1. gaseous 1,2,4,5-C6H2F4, name: 1,2,4,5-tetrafluorobenzene: ωB97M-V//ωB97X-D3(BJ) (remark: the ion is at best metastable) C 2p component of the MO hosting the attached electron after geometry relaxation of the anion 80 %, C 2s component of the MO hosting the attached electron after geometry relaxation of the anion 4 %, residual weight of the relaxed anion's extra-electron orbital after projecting out the occupied free-atom shells 10 %, RMS orbital radius of the additional electron in the relaxed negative ion 2.2 Å
2. amorphous SiO2 with 4.1 OH groups per square nanometer, reaction O-H* + HfCl4 → O-HfCl3* + HCl (first ligand exchange), A = 1.45 nm² per surface cell: rev-vdW-DF2//r2SCAN+rVV10 (remark: r2SCAN+rVV10 missed its lab check on barriers; one patch of a glass that a learned potential made; the reference surface relaxed to a lower form) E_a (relative to the adsorbed state) 0.58 eV, transition state energy with respect to the isolated reactants -0.44 eV, backward barrier from the adsorbed products 0.26 eV, overall activation energy, largest rise from any state to a later one, with desorption included 0.61 eV
3. Mo2N (I41/amd), randomly placed Si atoms on Mo sites, 3.1 per 100 lattice sites, or 5% of the Mo sites, atoms at rest, averaged over directions: LDA + Kubo-Greenwood on PBEsol geometries (remark: not checked against measurements; the perfect host distorts too; even the perfect host changes shape in PBEsol, so it may not keep this structure) ρ_0 77.9 uOhm cm, concentration-normalised residual resistivity of the defects 25 μΩ cm per % of sites
4. water-induced Ga–P bond scission in aqueous Ga(OH)2(H2O)-PH2 (a molecular model of GaP), hydrolysis pathway, in pure water, 2 extra water molecules treated explicitly: LC-ωPBE-D3(BJ)/SMD//B3LYP-D4 (remark: this method missed its lab check; the metal has fewer neighbors than in many solids, so may react far more easily than its film; the metal may hold too few waters; ωB97M-V's barriers on metals are below measured ones) Gibbs free energy of activation ΔG‡ at 25 °C for the greatest climb from the reactants or any previously reached minimum 56.0 kJ mol⁻¹, log10 of the Eyring rate constant per bond (s⁻¹) in pure water at 25 °C 3.0
5. AlN(10-10)-supported Ru_2 cluster (bare support), minimum-energy configuration found, non-reacted with the surface: rev-vdW-DF2 (remark: the same calculation in r2SCAN+rVV10 missed its lab check) binding energy per atom relative to isolated adatoms (positive = bound) 0.93 eV, energy cost of splitting off one atom as an isolated adatom 1.86 eV, E_form per atom (vs. bulk metal) 2.66 eV, per-atom atomization energy of the supported cluster, to free atoms and the bare surface 4.49 eV
6. NbSi2 (P6_222), freestanding 0.22 nm thick membrane with (0001) surface orientation, made, 1 atom thick, at 300 K, current in the [11-20] direction: PBEsol on rescaled r2SCAN geometries (remark: not checked against measurements; another spin state competes) ballistic-limit G/W 5.54 G₀/nm, ballistic conductance per unit cross-sectional area 1.96 ×10¹⁵ S/m², specific ballistic conductance (G/A) divided by its bulk value 5.45, conductivity ratio σ/σ_bulk assuming equal, constant relaxation times 8.37, ratio of majority-spin to total ballistic conductance 52 %
7. Si(100)-(2×1) with two H per dimer, one on each dimer atom, reaction Mo(CO)6 → Mo(CO)5* + CO, A = 1.18 nm² per cell: ωB97M-V//r2SCAN+rVV10 (remark: not checked against measurements) energy change of reaction from isolated reactants to adsorbed products 0.03 eV, ΔE_rxn (separated reactants → separated products) 0.27 eV, desorption energy E_des of the gas-phase product 0.24 eV
8. clean W(110), reaction Hf(NEtMe)4 → Hf(NEtMe)3* + NEtMe* (Hf(NEtMe)4 = tetrakis(ethylmethylamido)hafnium) at a full inhibitor layer of ethanol (bound by EtOH → C2H5O* + ½ H2; 6.7 per nm²), A = 1.48 nm² per cell: rev-vdW-DF2//r2SCAN+rVV10 (remark: not checked against measurements; from a constrained structure, not a true saddle; the inhibitors move aside, over an unknown barrier) TS energy relative to separated reactants 5.22 eV, activation energy E_a referenced to the adsorbed state 5.87 eV, inhibitor-induced shift in transition-state energy (inhibited minus uninhibited surface, each at its best site) 7.92 eV
9. B–H bond scission of BH* to B* + H* over Ru(10-11): rev-vdW-DF2 stretched B-H bond length in the TS geometry (bond breaking) 1.70 Å, abs(ν_imag) at the TS, rigid slab 539 1/cm, q_Bader(ads) at the TS -0.22 e, zero-point vibrational energy correction to the forward reaction barrier -0.06 eV
10. surface reaction Al(N(CH3)2)2Cl(ads) → Al(N(CH3)2)Cl(ads) + N(CH3)2(ads) on RhAl(110) with mixed Al/Rh termination: optB88-vdW//rev-vdW-DF2 (remark: the same calculation in rev-vdW-DF2 missed its lab check) activation energy from the adsorbed reactant 0.73 eV, apparent activation energy relative to the gas-phase reactant -2.17 eV
11. In_N in free-standing monolayer h-BN: r2SCAN+rVV10 + SOC (remark: such values missed their lab check) (+/0) charge transition level above the VBM 1.24 eV, position of the +1/0 defect transition level relative to E_vac -4.80 eV, (0/-) charge transition level above the VBM 4.22 eV, position of the 0/-1 defect transition level relative to E_vac -1.82 eV
12. formation of [MoO2(O2)2]²⁻ from [MoO3(O2)]²⁻ and H2O2 in aqueous solution with release of H2O, ligand, in any protonation state: peroxide: DLPNO-CCSD(T)/CBS//B3LYP-D4 plus ωB97M-V/SMD solvation with no outer waters (remark: not checked against measurements, and ωB97M-V/SMD's mean absolute error on binding constants is 8.1 log units) log_10 K (25 °C) 5.3
13. clean Mo(110), C atom (bonded to 3 H and Hf, and to 3 Mo of the surface) of intact adsorbed HfCp2Me2, surface coverage 0.89 nm⁻²: r2SCAN ΔSCF on r2SCAN+rVV10 geometries (remark: its lab check passed, but had no case like this; partly dissociated, with a bond stretched by over 18%; at best metastable, as a reacted form is lower) Fermi-referenced C 1s XPS binding energy calibrated to a single measured peak 284.93 eV
14. the aqueous reaction HF + Si(GeH3)(SiH3)2(SiH2OH) → SiH2F(OH) + SiH(GeH3)(SiH3)2, undissociated molecules at 1 mol/L in pure water, no explicit solvent: DLPNO-CCSD(T)/CBS//B3LYP-D4 plus ωB97M-V/SMD solvation (remark: checked against only a few measurements; the continuum hydrates HF too weakly) reaction Gibbs energy Δ_rG at 25 °C -132.6 kJ mol⁻¹
15. a parallel bilayer of ZrSe2 on GaSe in AbbA CaB stacking, sites lettered from the bottom, anions in capitals, strained to a common lattice: r2SCAN+rVV10 (remark: not checked against measurements) valence band maximum with respect to the top-side vacuum level, at 0.18 of the Γ→K distance -5.898 eV, fraction of the VBM state localized on layer 1 from the bottom 85 %, fraction of the VBM state localized on layer 2 from the bottom 15 %, conduction band minimum at M relative to the top vacuum level -5.194 eV, share of the CBM partial charge density in layer 1 from the bottom 1 %, share of the CBM partial charge density in layer 2 from the bottom 99 %
16. gas-phase electron-impact dissociative ionization e + Pb(OH)3 → Pb(OH)2⁺ + OH + 2e: ωB97M-V//ωB97X-D3(BJ) (remark: not checked against measurements) thermochemical threshold E_th(0 K) 10.39 eV
17. Pt2Al3 (P-3m1), platinum vacancy: RPBE + dilute-defect thermodynamics (remark: not checked against measurements) effective defect formation energy in the stoichiometric compound at low temperature 1.42 eV
18. one Hf atom on free-standing monolayer 1H-TaS2 with one S vacancy in the upper face, where it lands from above: rev-vdW-DF2 (remark: the same calculation in r2SCAN+rVV10 missed its lab check) height relative to the layer mid-plane (negative below) 2.18 Å
19. gaseous TaCl4(OMe), name: tetrachloro(methoxo)tantalum: binary-encounter-Bethe (BEB) theory on Hartree-Fock orbitals with an ωB97M-V threshold (remark: not checked against measurements; Hartree-Fock's electronic state may differ from DFT's) total EI cross section (12 eV) 0.148 Å², total EI cross section (15 eV) 1.62 Å², total EI cross section (20 eV) 6.16 Å², total EI cross section (30 eV) 12.6 Å², total EI cross section (50 eV) 18.0 Å², total EI cross section (70 eV) 19.3 Å²
20. a-Si3N4 with an areal density of 4.3 per nm² for NH2 and 4.3 per nm² for NH, reaction [C6H4N3]* + Hf(NMe2)4 → NMe2* + [C6H4N3]Hf(NMe2)3 (Hf(NMe2)4 = tetrakis(dimethylamido)hafnium) at a full inhibitor layer of benzotriazole (bound by benzotriazole + NH2* → C6H4N3* + NH3; 3.4 per nm²), less one molecule per cell,, 1.16 nm² slab cell, gas phase at 10 Pa: transition-state theory on optB88-vdW//r2SCAN+rVV10 (remark: not checked against measurements; from a constrained structure, not a true saddle; its edge-sharing tetrahedra may be unusually reactive; one patch of a glass that a learned potential made; the slab has a lower form; the top may be a constrained point on the way into the layer; with estimated vibrations) log10 of the forward rate constant from the adsorbed state (s⁻¹) at 250 °C -9.4
21. gaseous Pt(OAc)2: PBE0-D3(BJ) r(Pt-O) between the central atom and the ligand 2.034 Å, partial charge on the central Pt from IAO population analysis 0.77 e, QTAIM atomic charge q(Pt) at the central atom 0.91 e
22. neutral Ge atom interacting with a neutral W atom in vacuum, lowest-energy electronic solution found, head-on encounter, energy as E_CM: scalar-relativistic ωB97M-V (remark: not checked against measurements; lacks spin-orbit coupling, which matters here) apsis of the collision at 1 eV 1.863 Å, apsis of the collision at 3 eV 1.775 Å, apsis of the collision at 10 eV 1.605 Å, apsis of the collision at 30 eV 1.392 Å, apsis of the collision at 100 eV 1.127 Å
23. model native oxide of Mo: a-MoO3, 4.1 OH nm⁻², reaction Hf(NMe2)4 → Hf(NMe2)3* + NMe2* (Hf(NMe2)4 = tetrakis(dimethylamido)hafnium) at a full inhibitor layer of butanethiol (bound by BuSH + OH* → C4H9S* + H2O; 4.1 per nm²), less one molecule per cell,, A = 1.46 nm² per cell: r2SCAN+rVV10 (remark: not checked against measurements; in the adsorbed product the ligand only bridges to the surface; one patch of a glass that a learned potential made) energy change of reaction from isolated reactants to adsorbed products -0.98 eV
24. adlayer of atomic Si on Si-terminated C49-TiSi2(021) (axes a < c < b), in-plane cell area 1.36 nm²: optB88-vdW//rev-vdW-DF2 (remark: not checked against measurements; lies above a mixture of thinner and denser layers in rev-vdW-DF2) ΔE_f per adsorbate at 5.9 nm^-2 vs. SiH4(g) and H2(g), mean -0.18 eV, ΔE_f per adsorbate at 7.4 nm^-2 vs. SiH4(g) and H2(g), mean -0.14 eV, ΔE_f per adsorbate at 9.6 nm^-2 vs. SiH4(g) and H2(g), mean -0.10 eV, ΔE_f per adsorbate at 11.1 nm^-2 vs. SiH4(g) and H2(g), mean -0.08 eV
25. gaseous SiClBr, name: bromochlorosilylene: ωB97M-V//ωB97X-D3(BJ) (remark: not checked against measurements) EA_v 0.93 eV, adiabatic EA 1.22 eV, first VDE of the corresponding monoanion 1.42 eV
26. a-Al2O3 with 7.2 F/nm², reaction Ru(tmm)(CO)3 → Ru(tmm)(CO)2* + CO (Ru(tmm)(CO)3 = tricarbonyl(trimethylenemethane)ruthenium), A = 1.11 nm² per cell: rev-vdW-DF2//r2SCAN+rVV10 (remark: r2SCAN+rVV10 missed its lab check on barriers; one patch of a glass that a learned potential made; the slab has a lower form) activation energy E_a referenced to the adsorbed state 1.66 eV, TS energy relative to separated reactants 0.69 eV
27. fluorinated β-Ga2O3(010), with 2.9 terminal F and 8.7 bridging F per nm², etch step *GaF2 + HF(g) → *GaF2-F + H (on 1 F) (HF splitting its H-F bond), at a site with one Ga that starts bonded to F at 1.75, F at 1.99, O at 1.87, O at 1.87 and O at 2.05 Å, 1.37 nm² cell: r2SCAN+rVV10 (remark: the path only exchanges a proton, and ends with the molecule whole; the surface is metastable, as it has a lower form) d(Ga–F) of the new bond in the product 1.81 Å
28. 2H-WSe2, interstitial silver, Δμ_i = 0 for all elements, relative to the elemental phases: r2SCAN+rVV10 with HSE06 band edges (remark: a lower state may be missing; not checked against measurements) defect formation energy E^f for a mid-gap Fermi level 2.12 eV, equilibrium charge state for a mid-gap Fermi level 1 e
29. MgO, sulfur-for-oxygen substitution, spin state with total moment 0 μB for defect charge +4 and 1 μB for defect charge +3: DD-r2SCAN (remark: one charge is never the lowest (negative U); an unsure charge correction) (4+/3+) charge transition level above the VBM 2.33 eV, (4+/3+) charge transition level below the CBM 6.29 eV
30. non-crystalline InGaZnO4, O atom (of those within 4 Å) whose 1s level changes most at an O vacancy (charge +2): r2SCAN with half a core hole (remark: such values missed their lab check; a learned potential made the glass; some sites include a lasting rearrangement of the glass) onset energy of oxygen K-shell absorption (0.25 Mb crossing, 1 eV spectral broadening, calibrated with the measured ZnO peak, average of the 3 atoms with bonds to 1 In and 2 Zn) 531.42 eV, O K-edge XAS centroid (528–548 eV, 1 eV broadening, calibrated to the measured ZnO peak, averaged over 64 sites) 538.68 eV, centre of gravity of the oxygen K-edge X-ray absorption from 528 to 548 eV, with 1 eV broadening and the energy scale set by the measured ZnO peak, smallest of 64 site values 538.09 eV, center of gravity of the O K-edge absorption spectrum between 528 and 548 eV (broadened by 1 eV, calibrated against the measured peak of ZnO, highest of 64 sites) 539.49 eV, 1σ of the O K-edge XANES centroid (N = 64 sites) 0.31 eV, center of gravity of the O K-edge absorption between 528 and 548 eV, averaged over the 3 sites with 2 Ga and 2 Zn nearest neighbors (1 eV broadening, calibrated against the experimental ZnO peak) 539.03 eV
31. the reaction SiClF2* → SiF2* + Cl* on Si-terminated TaSi2(10-12): harmonic transition-state theory on optB88-vdW//rev-vdW-DF2 (remark: the same calculation in rev-vdW-DF2 missed its lab check on barriers) log10(k_1/s⁻¹), forward step, T = 200 °C 9.3, log10(k_1/s⁻¹), forward step, T = 300 °C 9.9, log10(k_1/s⁻¹), forward step, T = 400 °C 10.2, log10 of the site-normalized backward rate constant in s⁻¹ at unit coverages, 300 °C 9.2
32. freestanding (001)-oriented tetragonal HfO2 (P42/nmc) thin film with a thickness of 6 cation layers, hkl in the 3.6 × 3.6 × 5.2 Å cell setting, 3 H2O/25 Å² adsorbed on each face: r2SCAN+rVV10 (remark: not checked against measurements; the film left that phase as it relaxed, and what it became depends on the search; some molecules are loosely bound and turn easily; sensitive to the arrangement of H) mean Bader charge of H2O bound to no cations (at the face with the lower vacuum level) 0.00 e